With rev-vdW-DF2, we obtain for the reaction Mo(C6H6)2* + O* → Mo(cyclo[CCHCHCHCHCH])(C6H6)* + OH* on Mo(110) precovered with 4.6 O per nm² (1.75 nm² cell) (remark: this method missed its lab check on clean surfaces' barriers; the clean surface's cell may differ in width) a difference in gas-referenced transition-state energy between the covered and clean surfaces (covered − clean) of 0.50 eV.